r²SCAN predicts that Ba(BF4)2 (space group C2/m) has a per-axis rms displacement of Ba atoms from equilibrium at 0 K of 0.041 Å, a per-axis rms displacement of B atoms from equilibrium at 0 K of 0.058 Å and a per-axis rms displacement of F atoms from equilibrium at 0 K of 0.072 Å.
r²SCAN gives scheelite-type SrCrO4 a hull distance of 14 meV/atom, a cohesive energy of the solid of 5.31 eV atom⁻¹ and a mass density of 4.08 g/cm3. Measurements on SrCrO4 (monoclinic, P21/c) find a density of 3.9 g/cm³ (288 K).
r²SCAN gives tetragonal CuMg2InS4 (space group I-42m, tetragonal) a highest electromechanical coupling k² in the thickness-shear mode of 3.2 %, a largest thin-film piezoelectric coefficient e31,f of 0.31 C/m² and a maximum energy harvesting figure of merit of 1.4 GPa.
HSE06 + SOC gives holes in Ba2SiTe4 (space group P21/m) a Seebeck coefficient (1e+18 cm⁻³ doping, 600 K) of 542 μV K⁻¹, a Seebeck coefficient (1e+19 cm⁻³ doping, 600 K) of 346 μV K⁻¹, a Seebeck coefficient (1e+20 cm⁻³ doping, 600 K) of 169 μV K⁻¹ and a Seebeck coefficient (1e+21 cm⁻³ doping, 600 K) of 52 μV K⁻¹.